We ran r2SCAN with HSE06 band edges on C on O's site in Ba3Ti2O7 in Fmm2 (site 16e at 0.24 0.09 0.27, in the growth that favours it most) and found that its formation energy with Fermi level at valence band top (charge +4) is -6.96 eV and its formation energy with Fermi level at valence band top (charge +3) is -4.06 eV.

We ran r2SCAN with HSE06 band edges on Al on the Ti site in SrTiO3 in P4mm, no. 99 (in the growth that favours it most) (remark: By its imaginary polar vibration the perfect crystal would distort at 0 K, and these numbers are for the undistorted form) and found that its formation energy with Fermi level at valence band top (charge -1) is 1.56 eV.

When Mn on the Ga site in AgGa3As2Se2 in P-4m2, no. 115 (site 2f at 0.5 0.5 0.26, in the growth that favours it most) is calculated with r2SCAN with HSE06 band edges, the formation energy with Fermi level at valence band top (charge 0) is 0.81 eV and the formation energy with Fermi level at valence band top (charge -1) is 1.10 eV.

We ran r2SCAN with HSE06 band edges on N on O's site in CaSc2O4 in Fd-3m (in the growth that favours it most) and found that its formation energy with Fermi level at valence band top (charge +2) is -0.28 eV.

We ran r2SCAN with HSE06 band edges on Sb on Sn's site in LiNbO3-type ZnSnO3 in R3c (in the growth that favours it most) and found that its formation energy with Fermi level at valence band top (charge 0) is 0.27 eV.

We ran r2SCAN with HSE06 band edges on Cr on the Sn site in In4Sn3O12 in P1, no. 1 (site 1a at 0.4 0.69 0.86, in the growth that favours it most) and found that its formation energy with Fermi level at valence band top (charge +1) is -1.07 eV and its formation energy with Fermi level at valence band top (charge 0) is 0.75 eV.

When Ge on the B site in Tm3B5O12 in Pmna, no. 53 (site 4h at 0 0.46 0.85, in the growth that favours it most) is calculated with r2SCAN with HSE06 band edges (remark: further charges may be stable), the formation energy with Fermi level at valence band top (charge +1) is -2.51 eV.

We ran r2SCAN with HSE06 band edges on a native Ge interstitial in tetragonal GeO2 (in the growth that favours it most) (remark: further charges may be stable) and found that its formation energy with Fermi level at valence band top (charge +4) is -4.81 eV, its formation energy with Fermi level at valence band top (charge +3) is -1.90 eV and its formation energy with Fermi level at valence band top (charge +2) is 0.16 eV.

When F on O's site in K4Nb8SiO18(PO4)4 in P-4m2 (site 2g at 0 0.5 0.75, in the growth that favours it most) is calculated with r2SCAN with HSE06 band edges (remark: further charges may be stable; By its imaginary polar vibration the perfect crystal would distort at 0 K, and these numbers are for the undistorted form), the formation energy with Fermi level at valence band top (charge 0) is 0.19 eV.

When interstitial Se in Cd2OSe in I-42d (in the growth that favours it most) is calculated with r2SCAN with HSE06 band edges, the formation energy with Fermi level at valence band top (charge +4) is 0.41 eV and the formation energy with Fermi level at valence band top (charge +2) is 0.51 eV.

We ran r2SCAN with HSE06 band edges on a Bi-on-Ga antisite in Bi3Ga5O12 in Ia-3d, no. 230 (site 16a at 0 0 0, in the growth that favours it most) (remark: further charges may be stable) and found that its formation energy with Fermi level at valence band top (charge +1) is -0.04 eV.

When Co on the Mg site in BaSr2MgSi2O8 in P-3m1, no. 164 (in the growth that favours it most) is calculated with r2SCAN with HSE06 band edges (remark: further charges may be stable), the formation energy with Fermi level at valence band top (charge 0) is 0.28 eV.

We ran r2SCAN with HSE06 band edges on a Ca-on-Mo antisite in scheelite-type CaMoO4 in I4_1/a, no. 88 (in the growth that favours it most) and found that its formation energy with Fermi level at valence band top (charge +4) is 0.08 eV, its formation energy with Fermi level at valence band top (charge +3) is 0.42 eV and its formation energy with Fermi level at valence band top (charge +2) is 1.83 eV.

We ran r2SCAN with HSE06 band edges on W on the Ta site in double perovskite Ba2InTaO6 (in the growth that favours it most) (remark: further charges may be stable) and found that its formation energy with Fermi level at valence band top (charge +1) is -3.36 eV, its formation energy with Fermi level at valence band top (charge 0) is 0.75 eV and its formation energy with Fermi level at valence band top (charge -1) is 5.35 eV.

When interstitial N in InAlN2 in I-42d (in equilibrium with the phases into which the crystal would decompose) is calculated with r2SCAN with HSE06 band edges (remark: further charges may be stable), the formation energy with Fermi level at valence band top (charge +3) is 1.18 eV.

When a S-on-O antisite in Y2OS2 in P2_1/c, no. 14 (in the growth that favours it most) is calculated with r2SCAN with HSE06 band edges, the formation energy with Fermi level at valence band top (charge +2) is 0.18 eV and the formation energy with Fermi level at valence band top (charge 0) is 1.58 eV.

When Cl on the O site in γ-Mg2SiO4 (in the growth that favours it most) is calculated with r2SCAN with HSE06 band edges, the formation energy with Fermi level at valence band top (charge +1) is -0.96 eV and the formation energy with Fermi level at valence band top (charge -1) is 10.29 eV.

We ran r2SCAN with HSE06 band edges on K on the Zn site in ZnInGaO4 in R3m, no. 160 (in the growth that favours it most) (remark: further charges may be stable) and found that its formation energy with Fermi level at valence band top (charge +1) is 4.05 eV, its formation energy with Fermi level at valence band top (charge 0) is 3.54 eV and its formation energy with Fermi level at valence band top (charge -1) is 4.54 eV.

When Sb on the W site in WO3 in P2_1/c, no. 14 (in the growth that favours it most) is calculated with r2SCAN with HSE06 band edges, the formation energy with Fermi level at valence band top (charge +2) is 0.46 eV, the formation energy with Fermi level at valence band top (charge 0) is 2.12 eV and the formation energy with Fermi level at valence band top (charge -1) is 3.10 eV.

We ran r2SCAN with HSE06 band edges on interstitial Ga in wurtzite GaN in P63mc (in the growth that favours it most) (remark: further charges may be stable) and found that its formation energy with Fermi level at valence band top (charge +3) is 1.11 eV and its formation energy with Fermi level at valence band top (charge 0) is 8.47 eV.

We ran r2SCAN with HSE06 band edges on the K vacancy in K2HfH6 in P-62m, no. 189 (in equilibrium with the phases into which the crystal would decompose) (remark: further charges may be stable) and found that its formation energy with Fermi level at valence band top (charge +2) is 0.35 eV.

We ran r2SCAN with HSE06 band edges on Cl on the O site in K2(OH)Br in P2_1/m, no. 11 (in the growth that favours it most) and found that its formation energy with Fermi level at valence band top (charge +1) is 0.10 eV.

We ran r2SCAN with HSE06 band edges on vanadium on the Mg site in MgSO4 in Cmcm, no. 63 (in the growth that favours it most) and found that its formation energy with Fermi level at valence band top (charge +3) is -3.00 eV, its formation energy with Fermi level at valence band top (charge +2) is -3.50 eV, its formation energy with Fermi level at valence band top (charge +1) is -2.42 eV, its formation energy with Fermi level at valence band top (charge 0) is 0.85 eV and its formation energy with Fermi level at valence band top (charge -1) is 8.65 eV.

We ran r2SCAN with HSE06 band edges on a Ba-on-Ag antisite in BaAg2O2 in I4_1/amd, no. 141 (in equilibrium with the phases into which the crystal would decompose) and found that its formation energy with Fermi level at valence band top (charge +1) is 0.16 eV.

When Mo on V's site in ε-Ag2V4O11 in C2/m (site 4i at 0.15 0 0.15, in equilibrium with the phases into which the crystal would decompose) is calculated with r2SCAN with HSE06 band edges (remark: further charges may be stable), the formation energy with Fermi level at valence band top (charge +1) is -1.60 eV and the formation energy with Fermi level at valence band top (charge 0) is 0.27 eV.

We ran r2SCAN with HSE06 band edges on Cl on the O site in Ba2Bi2O5 in P2_1/c, no. 14 (site 2a at 0 0 0, in the growth that favours it most) and found that its formation energy with Fermi level at valence band top (charge +1) is -0.38 eV.

When Nb vacancy in ZnZrNb2O8 in P2 (site 1d at 0.5 0.89 0.5, in the growth that favours it most) is calculated with r2SCAN with HSE06 band edges (remark: further charges may be stable), the formation energy with Fermi level at valence band top (charge -4) is 15.48 eV.

When Cr on the Si site in BaSiF6 in R-3m, no. 166 (in the growth that favours it most) is calculated with r2SCAN with HSE06 band edges, the formation energy with Fermi level at valence band top (charge 0) is 0.04 eV.

When Si on Sb's site in BiSb3O9 in P21/m (site 4f at 0.47 0.01 0.7, in equilibrium with the phases into which the crystal would decompose) is calculated with r2SCAN with HSE06 band edges, the formation energy with Fermi level at valence band top (charge +2) is 1.69 eV.

When the Si vacancy in Sr3Ta6Si4O26 in P-62m, no. 189 (in the growth that favours it most) is calculated with r2SCAN with HSE06 band edges, the formation energy with Fermi level at valence band top (charge +4) is 0.19 eV.

We ran r2SCAN with HSE06 band edges on Mo on the W site in WN2 in Fd-3m, no. 227 (in equilibrium with the phases into which the crystal would decompose) and found that its formation energy with Fermi level at valence band top (charge 0) is 0.51 eV.

We ran r2SCAN+rVV10 with HSE06 band edges on Cl on S's site in RhSF in P3m1 (in the growth that favours it most) and found that its formation energy with Fermi level at valence band top (charge +1) is -0.06 eV.